Calculated properties

According to PBE, tetragonal Sr2MnCoO6 (P4/mmm) (under biaxial strain of -1% in the (110) plane) has a cell parameter a of 3.800 angstrom, a unit cell dimension c of 7.711 angstrom, a theoretical density of 5.742 g/cm³, an average nearest-neighbour interatomic distance of 2.054 angstrom, a minimum distance from O to its nearest neighbors of 1.900 angstrom and a longest O–neighbour distance in the first coordination sphere of 1.951 angstrom.

According to PBEsol, monoclinic Zr2TiGeO8 (Cm) (under biaxial strain of +2% in the (100) plane) has a ΔE vs. the undeformed cell of 6.264 meV atom⁻¹ and an avg. in-plane stress (+ = tension) of 3.822 GPa.

At the PBEsol level, orthorhombic Be3ZnO4 (Amm2) shows a cell parameter a of 2.779 angstrom, a cell parameter along the b axis of 6.719 angstrom, a unit cell dimension c of 7.193 angstrom, a theoretical density of 3.867 g/cm³, an average nearest-neighbour interatomic distance of 1.659 angstrom and a minimum distance from O to its nearest neighbors of 1.587 angstrom.

According to rVV10, ScBN2 (P-3m1) has a volume per atom of 10.2 A^3/atom.

According to PBE+D3(BJ), WMoSSe3 (P3m1) (-0.75% biaxial strain in the (0001) plane) has an effective mass of electrons of 0.48 m_0.

According to r2SCAN+rVV10, WMo3O12 (Pm) (remark: doubtful: it includes the strain energy of another functional's geometry) has an E_form of -2.10 eV per atom.

At the PBEsol level, monoclinic HfO2 (at p = 9 GPa) shows a wavenumber of the lowest-lying optical phonon at the Brillouin zone centre (negative if imaginary) of 139.7 cm^-1, a direction-averaged optical dielectric constant of 4.978 and a directionally averaged long-wavelength refractive index of 2.231. As measured, HfO2 (monoclinic, P21/c) has a refractive index of 1.88 (film, at 630 nm, sputtered 120 min, 410 nm thick, spectrophotometry). As measured, HfO2 (phase not stated) at ambient pressure has an electronic permittivity of 4 (from refractive index squared).

At the rev-vdW-DF2 level, hexagonal GeSe (P6_3/mmc) shows an E_form of -0.17 eV per atom. In experiments on GeSe (Pnma), the formation enthalpy is -50.3 kJ/mol (298.15 K, fluorine combustion calorimetry).

According to PBE, NaNdS2 (R-3m) (+1% biaxial strain in the (0001) plane) has a volume per atom of 24.8 A^3/atom.

At the PBE+U level, tetragonal SrCa2Mn2O6 (I4/mmm) shows a maximum spin magnetic moment on a single atom of 3.610 Bohr magnetons.

At the GFN1-xTB (tight binding) level, Ge (P43212) shows a calculated bandgap of 0.62 eV.

At the PBE level, tetragonal Fe3CoPtNi (P4mm) shows an electronic density of states near the Fermi level (within about 0.2 eV) of 0.999 states/eV per atom, a spin polarization around the Fermi energy of -68.88 % and a maximum spin magnetic moment on a single atom of 2.860 Bohr magnetons.

At the r2SCAN level, monoclinic ordered W0.75Mo0.25Si2 (P2/m) (under biaxial strain of -3% in the (010) plane) shows a volume per atom of 12.8 A^3/atom.

At the SevenNet-0 (machine-learned potential) level, Hf5TaN6 (Amm2) (+0.8% biaxial strain in the (001) plane) shows a volume per atom of 11.6 A^3/atom.

At the WC level, tetragonal Ag2Sb (P4/nmm) shows an electronic density of states near the Fermi level (within about 0.2 eV) of 0.359 states/eV per atom.

According to LDA, trigonal TaNbCN (P3m1) (under biaxial strain of +1% in the (0001) plane) has an electronic density of states near the Fermi level (within about 0.2 eV) of 0.430 states/eV per atom and a mean magnitude of the group velocity on the Fermi surface of 4.520 10⁵ m/s.